{"formula": "NaRuF6", "sg": "R-3, rhombohedral", "case": "(0001) plane strained biaxially by -1%", "xc": "PBEsol", "remark": "doubtful: it relaxed to a cell whose proportions differ from the given one's by over 8%", "magnetic moment [μB/atom]": 0.38}
{"formula": "BaCaSe2", "sg": "R-3m, rhombohedral", "case": "lattice fixed to that of BaCaTe2", "xc": "TASK", "computed smallest direct gap [eV]": 4.158}